nevskite (BiSe) (P-3m1); PBE+D3(BJ); lattice constant a: 4.216 Å; lattice constant c: 22.58 Å [experimental value: a = 5.99 Å (298 K)]
PdNi₅ intermetallic, film with its surfaces parallel to the (100) planes, roughly 8 Å in thickness, corresponding to a {110} face of the cubic parent; PBEsol; lattice constant a: 2.538 Å; lattice constant b: 7.016 Å; mean distance to the nearest neighbour: 2.390 Å; height between the outermost atoms: 6.035 Å
Ge2SSe (P21/m); rev-vdW-DF2; lattice constant a: 4.356 Å; lattice constant b: 3.789 Å; lattice constant c: 10.75 Å; β of the conventional cell: 90.63 °
SrPbTi₂O₆ (strontium lead titanium oxide) (P4mm, #99); PBE; lattice constant a: 5.535 Å; lattice constant c: 4.196 Å; density: 6.286 g/cm³; mean distance to the nearest neighbour: 2.028 Å; mean distance from Ti to its 5 nearest neighbours: 1.942 Å
LaVGe₃ (lanthanum vanadium germanide) (P6₃/mmc, #194), Ba_La defect, on 1 of 6 sublattice sites; r2SCAN; lattice constant a: 6.291 Å; lattice constant c: 5.696 Å; mean distance from the doped site to its 12 nearest neighbours: 3.227 Å; change in volume per atom: 1.248 %
Al₃PAsSb (Cm, #8); PBEsol; lattice constant a: 13.52 Å; lattice constant b: 4.080 Å; lattice constant c: 5.761 Å
Cd₄SeTe₃ (R3m, #160); PBEsol; lattice constant a: 4.527 Å; lattice constant c: 44.31 Å
thortveitite (Sc₂Si₂O₇) (C2/m, #12), Ti_Sc defect, on 1 of 6 sublattice sites; PBEsol; lattice constant a: 6.461 Å; lattice constant b: 8.481 Å; lattice constant c: 4.690 Å; mean distance from the doped site to its 6 nearest neighbours: 2.062 Å; change in volume per atom: -0.833 %
Ge₂InSbTe₅ (P3m1, #156); r²SCAN+rVV10; lattice constant a: 4.207 Å; lattice constant c: 17.45 Å
Ce₂SnSiO₈ (I-4m2, #119); PBE; lattice constant a: 7.177 Å; lattice constant c: 6.654 Å
Pd₅CaSe (palladium calcium selenide) (P4/mmm, #123), Al_Ca defect, on 1 of 4 sublattice sites; PBEsol; lattice constant a: 4.026 Å; lattice constant c: 7.021 Å; mean distance from the doped site to its 12 nearest neighbours: 2.773 Å; change in volume per atom: -1.959 %
Al₅P₂As₃ (R3m, #160); PBE; lattice constant a: 3.987 Å; lattice constant c: 48.84 Å
rock-salt NaF (Fm-3m, #225); PBEsol; lattice constant a: 4.628 Å; density: 2.814 g/cm³; mean distance to the nearest neighbour: 2.314 Å; mean distance from Na to its 6 nearest neighbours: 2.314 Å [experimental value: a = 4.634 Å (powder, X-ray diffraction), density = 2.804 g/cm³ (rock salt, X-ray density)]
In, (001) film, about 9 Å thick; PBEsol; lattice constant a: 3.441 Å; mean distance to the nearest neighbour: 3.266 Å; height between the outermost atoms: 6.550 Å
CdInGaSe₄ (cadmium indium gallium selenide) (I-4, #82), Zn_Ga defect, on 1 of 5 sublattice sites; PBE; lattice constant a: 5.851 Å; lattice constant c: 11.56 Å; mean distance from the doped site to its 4 nearest neighbours: 2.483 Å; change in volume per atom: -0.432 %
Th₂N₂BrCl (P2₁/m, #11), Te_Br defect, on 1 of 4 sublattice sites; r2SCAN; lattice constant a: 7.543 Å; lattice constant b: 4.096 Å; lattice constant c: 8.189 Å; mean distance from the doped site to its 18 nearest neighbours: 3.637 Å; change in volume per atom: 2.462 %